LAK on r2SCAN geometries run on low-density a-InGaZnO4 (ρ = 5.53 g/cm³), In atom (with a share of the trapped electrons; neighbours O at 2.06 and 2.14 Å; nearest metal Zn at 2.56 Å; 2.48 Å from the defect) at an O vacancy holding one H (charge -1; as H on metal; the missing O was bonded to 2 In and 1 Ga; nearest metals Ga at 2.0 Å, In at 2.6 Å, In at 2.9 Å, Ga at 2.9 Å and Zn at 3.3 Å) (remark: such values missed their lab check, which had only other elements; a learned potential made the glass; metals trap two of the electrons, and in HSE06 such forms are almost never as stable as charge +1) finished: ¹¹⁵In NMR quadrupolar coupling parameter C_Q = -574 MHz, η (EFG) = 0.83
HSE06 on r2SCAN geometries run on amorphous In-Ga-Zn oxide (In:Ga:Zn = 2:1:1), In atom (bonded to 5 O; 3.92 Å from the defect) at an O vacancy (charge 0; the missing O was bonded to 1 In, 1 Ga and 1 Zn; nearest metals Ga at 1.5 Å, In at 1.9 Å, Zn at 2.5 Å, Ga at 3.4 Å and Zn at 3.5 Å) (remark: such values missed their lab check, which had only other elements; a learned potential made the glass; the sign means little, as η is near 1) finished: ¹¹⁵In NMR quadrupolar coupling parameter C_Q = 208 MHz
r2SCAN with semicore states run on amorphous In-Ga-Zn oxide (In:Ga:Zn = 10:1:1), In atom (bonded to 5 O at 2.10 to 2.22 Å), defect-free, quenched sample 1 (remark: such values missed their lab check, which had only other elements; a learned potential made the glass) finished: ¹¹⁵In NMR quadrupolar coupling parameter C_Q = -135 MHz
r2SCAN with semicore states run on amorphous oxide with a metal composition of In:Ga:Zn = 3:1:2, In atom (bonded to 7 O at 2.06 to 2.45 Å), defect-free quenched configuration #1 (remark: such values missed their lab check, which had only other elements; a learned potential made the glass) finished: ¹¹⁵In NMR quadrupolar coupling parameter C_Q = -310 MHz
HSE06 on r2SCAN geometries run on amorphous In2O3, In atom (bonded to 6 O at 2.13 to 2.42 Å), defect-free, quenched sample 3 (remark: such values missed their lab check, which had only other elements; a learned potential made the glass) finished: ¹¹⁵In NMR quadrupolar coupling parameter C_Q = 140 MHz